r2SCAN gives TiSnS<sub>4</sub> (space group No. 115) ((2,2) superlattice) a density of 3.736 g/cm³, a mean distance to the nearest neighbour of 2.457 Å, a lattice constant a of 7.164 Å, a lattice constant c of 10.21 Å, a mean distance from Sn to its 6 nearest neighbours of 2.562 Å and a mean distance from Ti to its 6 nearest neighbours of 2.455 Å.